{"formula": "CoNi7", "sg": "Fm-3m, #225", "xc": "r2SCAN", "total magnetic moment per atom [Bohr magnetons per atom]": 0.86}
{"formula": "La2Ir4Ge3Sb", "sg": "P-4m2", "xc": "r2SCAN", "remark": "metallic, and in good metals electrons carry most of the heat", "K/μ": 2.56, "longitudinal elastic wave velocity (v_l) [km s⁻¹]": 4.50, "v_t [km s⁻¹]": 2.28, "average speed of sound [km s⁻¹]": 2.55, "Debye temperature [K]": 283, "minimum lattice thermal conductivity [W/m·K]": 0.70}
{"formula": "ZnP2N4", "sg": "R-3", "xc": "r2SCAN", "K/μ": 2.09, "longitudinal elastic wave velocity (v_l) [km s⁻¹]": 9.48, "v_t [km s⁻¹]": 5.12, "average speed of sound [km s⁻¹]": 5.72, "Debye temperature [K]": 776, "minimum lattice thermal conductivity [W/m·K]": 2.3}
{"formula": "CsRb5Br6", "sg": "C2/m, #12", "xc": "r2SCAN+rVV10", "electron m* at 3° relative to the a–b plane normal [m₀]": 0.38, "effective mass of electrons in the plane perpendicular to that direction [m₀]": 0.39}
{"formula": "Zr5Al2Te2", "sg": "Cmce", "xc": "r2SCAN", "remark": "metallic, and in good metals electrons carry most of the heat", "K/μ": 2.09, "longitudinal elastic wave velocity (v_l) [km s⁻¹]": 5.18, "v_t [km s⁻¹]": 2.80, "average speed of sound [km s⁻¹]": 3.12, "Debye temperature [K]": 332, "minimum lattice thermal conductivity [W/m·K]": 0.77}
{"formula": "BiTaF8", "sg": "P21/m, #11", "xc": "HSE06", "calculated E_g [eV]": 6.21}
{"formula": "Sr3Ag4Si4", "sg": "Immm, #71", "xc": "r2SCAN", "bulk modulus B_0 [GPa]": 64}
{"formula": "Ba3Bi2ThO9", "sg": "P-3m1, #164", "xc": "HSE06", "calculated band-gap energy (incl. SOC) [eV]": 0.00}
{"formula": "Zr2IrAs", "sg": "P21/m", "xc": "r2SCAN", "partial DOS of Zr 4d states at E_F per eV and Zr atom": 0.78, "partial DOS of Ir 5d states at E_F per eV and Ir atom": 0.30, "partial DOS of As 4s states at E_F per eV and As atom": 0.013, "partial DOS of As 4p states at E_F per eV and As atom": 0.12}
{"formula": "Ac5W2O12", "sg": "P1, #1", "xc": "r2SCAN+U", "O 2p orbital occupancy per atom": 4.7, "occupied O 2p band centre relative to the VBM [eV]": -3.74}
{"formula": "Sr2ZnAsN", "sg": "P21/m", "xc": "r2SCAN", "effective mass of electrons [m₀]": 0.82}
{"formula": "SrPdAuAl2", "sg": "P4/nmm, #129", "xc": "r2SCAN", "reflectance (λ = 450 nm) [%]": 61, "reflectance (λ = 550 nm) [%]": 65, "reflectance (λ = 633 nm) [%]": 63, "reflectance (λ = 650 nm) [%]": 62}
{"formula": "RhPdZn6", "sg": "Fmmm, #69", "xc": "r2SCAN", "Rh-site V_zz [×10²¹ V/m²]": 3.65, "EFG asymmetry parameter η at the Rh site": 0.99, "Pd-site V_zz [×10²¹ V/m²]": -7.14, "EFG asymmetry parameter η at the Pd site": 0.16, "unsigned quadrupole coupling constant (QCC) of Pd [MHz]": 114, "Pd NQR frequency ν_NQR (highest line) [MHz]": 34.0}
{"formula": "Ni3In", "sg": "I4/mmm, #139", "xc": "r2SCAN", "Ni 3d orbital occupancy per atom": 8.9, "occupied Ni 3d band centre relative to E_F [eV]": -1.68, "In 5s orbital occupancy per atom": 1.3, "occupied In 5s band centre relative to E_F [eV]": -6.81, "In 5p orbital occupancy per atom": 2.6, "occupied In 5p band centre relative to E_F [eV]": -3.85}
{"formula": "Sn(HF2)F3", "sg": "C2/c", "xc": "HSE06", "calculated minimum vertical gap between the valence and conduction bands [eV]": 6.54, "calculated band-gap energy (incl. SOC) [eV]": 6.55, "calculated minimum direct band gap with spin-orbit coupling [eV]": 6.55}
{"formula": "Cs6ZnCoO5", "sg": "Cm, #8", "xc": "r2SCAN+U+rVV10", "Bader partial charge averaged over Cs sites [e]": 0.78, "Bader partial charge averaged over Zn sites [e]": 1.06, "Bader partial charge averaged over Co sites [e]": 1.04, "Bader partial charge averaged over O sites [e]": -1.35}
{"formula": "ordered Zn2Zr0.5Ti0.5O4", "sg": "C2/m, #12", "xc": "r2SCAN", "r2SCAN band gap before spin-orbit correction [eV]": 2.25}
{"formula": "K3AsF6", "sg": "P21/c", "xc": "r2SCAN shifted to the HSE06 gap", "lowest photon energy with direct absorption coefficient α_dir ≥ 1 μm⁻¹ [eV]": 6.05, "calculated onset–gap separation (E_onset − E_gap) [eV]": 0.00, "lowest photon energy with direct absorption coefficient α_dir ≥ 10 μm⁻¹ [eV]": 6.12, "direct absorption coefficient at 589 nm [per μm]": 0.00, "theoretical maximum power conversion efficiency of a 0.5 μm thick solar cell from direct absorption [%]": 0.0}
{"formula": "InTi2Br8", "sg": "C2/m, #12", "xc": "r2SCAN+U+rVV10 shifted to the HSE06 gap", "long-wavelength limit of the optical refractive index n_∞": 2.30, "clamped-ion dielectric permittivity ε(∞)": 5.31, "real part of the complex refractive index at 589 nm": 1.85, "birefringence in the long-wavelength limit": 0.762, "birefringence (λ = 589 nm)": 1.272, "lowest photon energy with direct absorption coefficient α_dir ≥ 1 μm⁻¹ [eV]": 1.07}
{"formula": "TaAl", "sg": "Cmcm, #63", "xc": "r2SCAN", "unsigned quadrupole coupling constant (QCC) of Al [MHz]": 6.49, "Al NQR frequency ν_NQR (highest line) [MHz]": 1.82}
{"formula": "γ-SeO2", "sg": "Pmc21, #26", "xc": "HSE06", "calculated minimum vertical gap between the valence and conduction bands [eV]": 5.28, "calculated band-gap energy (incl. SOC) [eV]": 5.11}
{"formula": "HfTaAs", "sg": "Pnma", "xc": "r2SCAN", "NN Ta–As separation [angstrom]": 2.60, "NN Hf–As separation [angstrom]": 2.75}
{"formula": "SiSeBr", "sg": "P2/m, #10", "xc": "r2SCAN+rVV10", "density-of-states mass of conduction electrons [m₀]": 0.43, "effective conduction band density of states (300 K) [cm⁻³]": 7.2e+18, "spacing of the two lowest CBs [eV]": 1.02, "effective mass of a hole (m*_h) [m₀]": 0.87, "effective hole mass for density of states calculations [m₀]": 1.4, "effective density of states in the valence band at 300 K [cm⁻³]": 4.4e+19}
{"formula": "SrCaRu2Ge2", "sg": "P4mm", "xc": "r2SCAN", "absorptive part of the interband relative permittivity at 3 eV": 9.7, "absorptive part of the interband relative permittivity at 5 eV": 8.3}